With DFT (r2SCAN), we obtain for V_O with 2 added H near the a-Al2O3/a-InGa3Zn2O8 interface (in the amorphous Al2O3, 1.2 Å away from interface 1) (remark: one site in one model; a nearby site is lower; a lower state of another sort isn't counted; includes a wider rearrangement of the stack; a lower structure may be missing; the passivant doesn't stay bonded at the defect; its depth differs with its charge; not checked against measurements) a binding energy (positive if bound) relative to 2 separate atoms of interstitial H 4.1 Å into the amorphous Al2O3 (Fermi level at the VBM of amorphous InGa3Zn2O8) of -0.13 eV and a binding energy (positive if bound) relative to 2 separate atoms of interstitial H 4.1 Å into the amorphous Al2O3 (Fermi level at mid-gap of amorphous InGa3Zn2O8) of -0.13 eV.